Computed values

crystal & system & functional & remark & result \\
\hline
methyl-functionalized amorphous SiO2 (model of SiOCH) with 2.8 Si-CH3/nm² and 1.4 OH/nm² & reaction O-H* + Si2Cl6 → O-SiCl3* + SiHCl3, 1.45 nm² cell, gas at 10 Pa & transition-state theory on ωB97M-V//r2SCAN+rVV10 & r2SCAN+rVV10 missed its lab check on sticking probabilities; one patch of a glass that a learned potential made; the slab may have a lower form; with estimated vibrations & log10 of the net rate per site in s⁻¹, ignoring competing reactions (150 °C) -14.1; log10 of the net rate per site in s⁻¹, ignoring competing reactions (250 °C) -11.8; log10 of the net rate per site in s⁻¹, ignoring competing reactions (350 °C) -10.2; log10 of the net rate per site in s⁻¹, ignoring competing reactions (450 °C) -9.0 \\
bare Ru(0001) slab & reaction [C6H6N]* + Ru(dmbd)(CO)3 → [C6H6N]Ru(dmbd)(CO)2* + CO (Ru(dmbd)(CO)3 = tricarbonyl(2,3-dimethylbutadiene)ruthenium) at a full inhibitor layer of aniline (bound by aniline → C6H6N* + ½ H2; 1.9 per nm²), 1.57 nm² cell, gas at 10 Pa & transition-state theory on optB88-vdW//r2SCAN+rVV10 & not checked against measurements; from a constrained structure, not a true saddle; the product can fall back, so it assumes a further step that takes 1 s; with estimated vibrations & log10 of the net rate per site in s⁻¹, ignoring competing reactions (150 °C) 0.0; log10 of the net rate per site in s⁻¹, ignoring competing reactions (250 °C) -0.6; log10 of the net rate per site in s⁻¹, ignoring competing reactions (350 °C) -1.7 \\
bare W(110) & reaction MoCl5 → MoCl4* + Cl* at a full inhibitor layer of diethyl sulfide (bound by Et2S → C2H5S* + C2H5*; 2.7 per nm²), less one molecule per cell,, 1.48 nm² cell, gas at 10 Pa & transition-state theory on optB88-vdW//r2SCAN+rVV10 & not checked against measurements; no saddle was found; the inhibitors move aside, over an unknown barrier; the product can fall back, so it assumes a further step that takes 1 s; the products lie above the transition state; with estimated vibrations & log10 of the net rate per site in s⁻¹, ignoring competing reactions (250 °C) -4.4; log10 of the net rate per site in s⁻¹, ignoring competing reactions (400 °C) -3.4; log10 of the net rate per site in s⁻¹, ignoring competing reactions (550 °C) -2.8 \\
clean (100)-oriented TiN surface & reaction [C4H7O]* + Ru(tmm)(CO)3 → [C4H7O]Ru(tmm)(CO)2* + CO (Ru(tmm)(CO)3 = tricarbonyl(trimethylenemethane)ruthenium) at a full inhibitor layer of butanal (bound by butanal → C4H7O* + ½ H2; 5.6 per nm²), 1.78 nm² cell, gas at 10 Pa & transition-state theory on rev-vdW-DF2//r2SCAN+rVV10 & not checked against measurements; an unconfirmed saddle; its electronic state is in doubt; the separated products may be too high; with estimated vibrations & log10 of the net rate per site in s⁻¹, ignoring competing reactions (150 °C) -35.2; log10 of the net rate per site in s⁻¹, ignoring competing reactions (250 °C) -29.0; log10 of the net rate per site in s⁻¹, ignoring competing reactions (350 °C) -24.7 \\
a-HfO2 with an OH site density of 6.7 sites/nm² & reaction InMe3 → InMe2* + Me* (InMe3 = trimethylindium), 1.19 nm² cell, gas at 10 Pa & transition-state theory on HSE06-D3(BJ)//r2SCAN+rVV10 & r2SCAN+rVV10 missed its lab check on sticking probabilities; one patch of a glass that a learned potential made; the product can fall back, so it assumes a further step that takes 1 s; the saddle may be that of another motion; with estimated vibrations & log10 of the net rate per site in s⁻¹, ignoring competing reactions (150 °C) -3.5; log10 of the net rate per site in s⁻¹, ignoring competing reactions (250 °C) -4.7; log10 of the net rate per site in s⁻¹, ignoring competing reactions (350 °C) -6.3; log10 of the net rate per site in s⁻¹, ignoring competing reactions (450 °C) -7.5 \\
a-Si3N4 with 4.3 NH2/nm² and 4.3 NH/nm² & reaction N-H* + MoO2Cl2 → N-MoO2Cl* + HCl at a full inhibitor layer of CF3COOH (bound by CF3COOH + NH2* → C2O2F3* + NH3; 3.4 per nm²), 1.16 nm² cell, gas at 10 Pa & transition-state theory on optB88-vdW//r2SCAN+rVV10 & not checked against measurements; its edge-sharing tetrahedra may be unusually reactive; one patch of a glass that a learned potential made; the slab has a lower form; with estimated vibrations & log10 of the net rate per site in s⁻¹, ignoring competing reactions (250 °C) -5.3; log10 of the net rate per site in s⁻¹, ignoring competing reactions (400 °C) -4.3; log10 of the net rate per site in s⁻¹, ignoring competing reactions (550 °C) -3.6 \\
bare Cu(111) & reaction [CH3O3S]* + Ru(tmm)(CO)3 → [CH3O3S]Ru(tmm)(CO)2* + CO (Ru(tmm)(CO)3 = tricarbonyl(trimethylenemethane)ruthenium) at a full inhibitor layer of methanesulfonic acid (bound by MeSO3H → CH3SO3* + ½ H2; 5.4 per nm²), less one molecule per cell,, 1.48 nm² cell, gas at 10 Pa & transition-state theory on optB88-vdW//r2SCAN+rVV10 & not checked against measurements; the reference layer relaxed to a lower form; with estimated vibrations & log10 of the net rate per site in s⁻¹, ignoring competing reactions (150 °C) -12.5; log10 of the net rate per site in s⁻¹, ignoring competing reactions (250 °C) -10.3; log10 of the net rate per site in s⁻¹, ignoring competing reactions (350 °C) -8.7 \\
a-Al2O3 with an OH site density of 7.2 sites/nm² & reaction MoCl5 → MoCl5* (between the inhibitors) at a full inhibitor layer of bis(dimethylamino)dimethylsilane (bound by SiMe2(NMe2)2 + H* → SiC4H12N* + C2H7N; 1.8 per nm²), 1.11 nm² cell, gas at 10 Pa & transition-state theory on HSE06-D3(BJ)//r2SCAN+rVV10 & not checked against measurements; from a constrained structure, not a true saddle; its electronic state is in doubt; one patch of a glass that a learned potential made; the product can fall back, so it assumes a further step that takes 1 s; the slab has a lower form; the top may be a constrained point on the way into the layer; with estimated vibrations & log10 of the net rate per site in s⁻¹, ignoring competing reactions (250 °C) 2.8; log10 of the net rate per site in s⁻¹, ignoring competing reactions (400 °C) -0.2; log10 of the net rate per site in s⁻¹, ignoring competing reactions (550 °C) -3.0 \\
bare Mo(110) & reaction [C5H7O2]* + Mo(MeCp)(CO)2(NO) → [C5H7O2]Mo(MeCp)(CO)(NO)* + CO (Mo(MeCp)(CO)2(NO) = dicarbonyl(methylcyclopentadienyl)(nitrosyl)molybdenum) at a full inhibitor layer of acetylacetone (enol) (bound by Hacac → C5H7O2* + ½ H2; 3.3 per nm²), 1.54 nm² cell, gas at 10 Pa & transition-state theory on rev-vdW-DF2//r2SCAN+rVV10 & not checked against measurements; an unconfirmed saddle; with estimated vibrations & log10 of the net rate per site in s⁻¹, ignoring competing reactions (150 °C) -28.9; log10 of the net rate per site in s⁻¹, ignoring competing reactions (250 °C) -24.2; log10 of the net rate per site in s⁻¹, ignoring competing reactions (350 °C) -21.0 \\